* Ni2Ir3La (space group P6/mmm): r²SCAN bulk elastic modulus 214 GPa
* NaO2I (space group C2/c): HSEsol theoretical energy band gap 1.92 eV
* Sn4Pt (space group Ccce), +0.5% uniaxial strain parallel to [100]: HSE mean density of states in a window of roughly ±0.2 eV centred on E_F 0.235 states/eV per atom, elastic strain energy 0.221 meV per atom, uniaxial normal stress (compression negative) 0.619 GPa
* Al6Cu2NiPt (space group P3m1): HSE theoretical energy band gap 0.00 eV
* MgCa2O3 (space group Immm): GGA-PBEsol elastic Debye temperature θ_D 705.5 K
* AlFeRu2 (space group Fm-3m): GGA-PBEsol (remark: not the ground state) theoretical energy band gap 0.00 eV
* SnSi2 (space group Fm-3m): r2SCAN+SOC (remark: doubtful: it includes the strain energy of another functional's geometry) relative energy E_rel (reference: C2/m structure) 453.0 meV per atom
* Sn2Al2O7 (space group C2/c), using the Al2Ge2O7 cell parameters: sX-LDA theoretical minimum direct energy gap 3.682 eV
* AlCdCuS3 (space group Cm): revTPSS (remark: doubtful) hole conductivity effective mass (directional harmonic mean) 1.056 mₑ
* Al3ZnNi4La2 (space group P-4m2): MACE-MPA-0 (machine-learned potential) single-crystal elastic constant C11 110.3 GPa, single-crystal elastic constant C12 39.16 GPa, single-crystal elastic constant C13 67.05 GPa, single-crystal elastic constant C33 86.90 GPa, single-crystal elastic constant C44 -69.46 GPa
* Ga4Al4Cr3 (space group Cm): HSE theoretical energy band gap 0.00 eV
* GdBaS2 (space group R-3m), (0001) biaxial strain, ε = -1.2%: GGA-PBEsol V/N 25.1 Å³/atom
* GaAlAu2O4 (space group R-3m): DFT-LDA bulk elastic modulus 201 GPa
* C12H16NiO2S8 (space group P-1): rVV10 (remark: doubtful) electron effective mass m* 2.66 mₑ
* Mo7W (space group Fm-3m): HSE (remark: doubtful: the cell is unstable against strain in DFT) single-crystal elastic constant C11 19.38 GPa, single-crystal elastic constant C12 398.5 GPa, single-crystal elastic constant C44 -122.0 GPa
* Cs2NaLi2Br5 (space group P1), +3% uniaxial strain along [100]: HSE theoretical minimum direct energy gap 5.405 eV